DFT results

formula & space group & system & theory & remark & result \\
\hline
Mo (110), bare & - & reaction Mo(C6H6)2 → C12H11Mo* + H* (by C-H scission) at a full inhibitor layer of (dimethylamino)trimethylsilane (bound by SiMe3(NMe2) → SiC5H14N* + ½ H2; 2.0 per nm²), less one molecule per cell,, 1.54 nm² surface unit cell & r²SCAN+rVV10 & - & transition-state Bader charge of the reacting Mo atom 0.29 e; transition-state Bader charge of the reacting C atom -0.38 e; transition-state Bader charge of the reacting H atom -0.17 e \\
Si(100)-(2×1) with every dimer capped by one OH and one H, the OH groups aligned on one side of the row & - & C atom (bonded to 3 H and Al; one of 2 alike) of intact adsorbed AlHMe2, surface concentration Γ = 0.85 nm⁻² & r²SCAN on r²SCAN+rVV10 geometries & - & initial-state Bader charge of C (no core hole) -0.65 e; Bader charge on core-ionised C, counting the hole's positive charge -1.37 e; gain in QTAIM electron population of the adsorbate due to the core hole (exaggerates the charge transfer) 0.08 \\
gaseous Pd(CO)2⁺ & - & doublet, cation of: dicarbonylpalladium & ωB97X-D3(BJ) & - & net Hirshfeld charge on the Pd atom 0.67 e; Hirshfeld group charge per coordinated carbonyl 0.16 e; Hirshfeld spin population on the Pd atom 0.90; Hirshfeld spin population on each CO ligand 0.05 \\
amorphous HfO$_2$ film surface with an areal OH density of 6.7/nm² & - & reaction FC6H4NH2 → FC6H4NH2* (which only swaps a proton with the surface), 1.19 nm² surface unit cell & ωB97M-V//r²SCAN+rVV10 & not checked against measurements; one patch of a glass that a learned potential made; other bonds change too; the step only swaps a proton, and leaves the molecule whole & reaction energy from the separated reactants to the adsorbed products -1.49 eV \\
(111) surface of iridium with 25% of its fcc hollows occupied by oxygen in a 2×2 superstructure & - & C atom (bonded to 2 H, C and S) of intact adsorbed EtSH, surface concentration Γ = 0.98 nm⁻² & PBEsol ΔSCF on r²SCAN+rVV10 geometries & its lab check passed, but had no case like this & C 1s BE (vs. E$_F$, one-point calibration to experiment) 284.81 eV \\
B_Ru in RuSi(110) (CsCl type, Ru/Si termination, depth 4.2 Å) & - & off-site relaxation of B & rev-vdW-DF2 & this method missed its lab check on pure metals & formation energy of substitutional B at the Ru site relative to BH$_3$(g) − 3/2 H$_2$(g) and Ru(s) 2.68 eV \\
the reaction Ru(C2H5)F4* → RuF4* + C2H5* on Ru(0001) & - & - & harmonic transition-state theory on rev-vdW-DF2 & this method missed its lab check on barriers; the saddle has no imaginary mode on a rigid slab; further bonds break past the saddle & log10 k$_f$(200 °C) in s⁻¹ 9.1; log10 k$_f$(300 °C) in s⁻¹ 9.7; log10 k$_f$(400 °C) in s⁻¹ 10.2; 300 °C reverse rate constant per site at unit coverages, log10(k/s⁻¹) 8.4 \\
amorphous Ga-Zn-O with Ga:Zn = 1:5 & - & Zn atom (neighbours O at 1.89, 1.91 and 1.92 Å; H at 1.83 Å; nearest metal Zn at 2.69 Å; 1.83 Å from the defect) at interstitial H (charge 0; as H on metal; nearest metals Zn at 1.8 Å, Zn at 1.8 Å, Zn at 2.6 Å, Zn at 2.7 Å and Zn at 3.1 Å) & r2SCAN & a learned potential made the glass; the structure isn't a minimum in HSE06; the isotropic part lacks core polarization; this form is never the stable one in HSE06 & isotropic part of the ⁶⁷Zn hyperfine interaction -33.0 MHz; ⁶⁷Zn hyperfine principal value (smallest in magnitude) -19.9 MHz; ⁶⁷Zn hyperfine coupling A$_{yy}$ (intermediate-magnitude principal value) -37.4 MHz; largest-magnitude principal value of the ⁶⁷Zn hyperfine tensor -41.9 MHz \\
a-Si$_3$N$_4$ slab terminated by NH$_2$ (4.3 nm⁻²) and NH (4.3 nm⁻²) & - & reaction [C5H7O2]* + Ru(EtCp)2 → EtCp* + [C5H7O2]Ru(EtCp) (Ru(EtCp)2 = bis(ethylcyclopentadienyl)ruthenium) at a full inhibitor layer of acetylacetone (enol) (bound by Hacac + NH2* → C5H7O2* + NH3; 3.4 per nm²), surface cell area 1.16 nm², p = 10 Pa & transition-state theory on rev-vdW-DF2//r²SCAN+rVV10 & not checked against measurements; from a constrained structure, not a true saddle; its edge-sharing tetrahedra may be unusually reactive; one patch of a glass that a learned potential made; the final products' energy is unknown; the slab has a lower form; with estimated vibrations & log10 of the net turnover frequency in s⁻¹ at 150 °C, neglecting competing reactions -84.4; log10 of the net turnover frequency in s⁻¹ at 250 °C, neglecting competing reactions -68.5; log10 of the net turnover frequency in s⁻¹ at 350 °C, neglecting competing reactions -57.7 \\
alpha-Al2O3 & R-3c & interstitial Co, net spin 1 μB at charge 0 and 0 μB at charge -1 & r2SCAN & one charge is never the lowest (negative U); a lower electronic state was found; such energies were too low in their lab check & vertical photoionization energy for electron emission from charge state -1 2.84 eV; vertical emission energy for radiative hole capture at charge state -1 4.31 eV \\
the gas-phase dissociative ionization e⁻ + SiMe3(iBu) → SiMe2(iBu) + CH3⁺ + 2 e⁻ & - & - & r²SCAN-D4//ωB97X-D3(BJ) & not checked against measurements & thermochemical threshold at 0 K 13.73 eV \\
rutile TiO$_2$ with 1 Ti replaced by Ge in a supercell of 8 formula units & - & (001) epi film, biaxial strain 0%, SG C2/m, ideal rutile axes a ≤ b & r²SCAN+rVV10 & not checked against measurements & lattice parameter a 4.564 Å; length of lattice vector b 4.564 Å; c-axis lattice constant 2.945 Å; formula-unit volume 30.67 Å^3; maximum angular distortion of the unit cell from 90° 0.2 ° \\
polar orthorhombic (Pca21) ZrO2 with Y on 6.25% of the cation sites and F on 3.12% of the anion sites & - & stress-free, one quasi-random Zr30Y2O62F2 cell & r²SCAN+rVV10 & - & volume per cation 34.28 Å^3; mean polar off-site displacement of the anion sublattice from fluorite 0.285 Å \\
two-atom system of uncharged F and Sc in free space & - & lowest potential curve found, separated-atom asymptote set to zero & scalar-relativistic Hartree-Fock & not checked against measurements & interaction potential at an internuclear distance of 0.4 Å 869.5 eV; interaction potential at an internuclear distance of 0.45 Å 646.2 eV; interaction potential at an internuclear distance of 0.5 Å 475.7 eV; interaction potential at an internuclear distance of 0.6 Å 256.4 eV; interaction potential at an internuclear distance of 0.7 Å 142.7 eV; interaction potential at an internuclear distance of 0.8 Å 83.10 eV \\
wurtzite Al0.75Sc0.25N with Zr on 6.25% of the cation sites and compensating vacancies on 2.08% of the cation sites & - & (0001) film at 0% biaxial strain, one quasi-random Al32Sc12Zr3N48 cell & LDA & not checked against measurements & piezoelectrically stiffened longitudinal sound velocity along the c axis 8.53 km/s \\
gaseous SiBr2 & - & - & PBE0-D3(BJ) & - & permanent electric dipole moment 0.83 D; energy of the highest occupied molecular orbital -7.54 eV; theoretical E$_{gap}$ (HOMO-LUMO) 4.48 eV; E$_{ZPE}$ 5.6 kJ/mol; standard molar entropy at 298 K 305 J/(mol K); ω of the strongest IR band (harmonic) 406 cm^-1 \\